First-principles data

Compound, System, Functional, Remark, Switching barrier [meV per formula unit]
Ca-doped wurtzite ZnO with Ca on 8.33% of cation sites, "(0001)-oriented film at -2% biaxial strain, single Zn44Ca4O48 special quasirandom structure, lowest unconstrained polarization-switching path found for 48 formula units", LDA, not checked against measurements, 64.2